{"formula": "orthorhombic Cd2SeTe", "sg": "Amm2, No. 38", "xc": "rev-vdW-DF2", "remark": "doubtful: two programs disagree under rev-vdW-DF2", "volume [Å³/atom]": 27.7}
{"formula": "tetragonal Au3Mg4", "sg": "I4/mmm, No. 139", "case": "+1.2% biaxial strain in the (110) plane", "xc": "DFT-HSE06", "volume [Å³/atom]": 19.0}
{"formula": "tetragonal Rb2CrCl2Br2", "sg": "I4/mmm, No. 139", "case": "spins ferromagnetic", "xc": "DFT-PBEsol", "net moment [μB/atom]": 0.57}
{"formula": "cubic RuPt3", "sg": "Pm-3m, No. 221", "xc": "PET-OMat-S (machine-learned potential)", "shear modulus (Hill average) [GPa]": 79.32, "Young's modulus (Hill average) [GPa]": 213.7, "elastic constant C11 [GPa]": 309.4, "elastic constant C12 [GPa]": 193.8, "elastic constant C44 [GPa]": 98.06, "Poisson's ratio (Hill average)": 0.347}
{"formula": "hexagonal mercury sulfide", "sg": "P63/mmc, No. 194", "xc": "DFT-PBEsol", "density [g/cm³]": 7.731, "mean distance to the nearest neighbour [Å]": 2.497, "lattice constant a [Å]": 4.324, "lattice constant c [Å]": 6.171, "mean distance from the S site to its 3 nearest neighbours [Å]": 2.497, "experiment": "HgS (trigonal, red, P3121): density = 8.1 g/cm³ (293 K)"}
{"formula": "SnReS4", "sg": "C2/m", "case": "at 2 GPa", "xc": "r²SCAN-L", "net moment [μB/atom]": 0.15}
{"formula": "tetragonal Ag2CuInS4", "sg": "I-42m, No. 121", "case": "+1.6% biaxial strain in the (001) plane, other dimensions held", "xc": "DFT-r2SCAN", "mean distance to the nearest neighbour [Å]": 2.370, "shortest distance from Ag to its first shell of neighbours [Å]": 2.516, "longest distance from Ag to its first shell of neighbours [Å]": 2.516}
{"formula": "triclinic nitrogen dioxide", "sg": "P-1, No. 2", "case": "at 4.5 GPa", "xc": "DFT (LDA)", "remark": "doubtful", "hole mass (harmonic mean over directions) [m_e]": 1.124}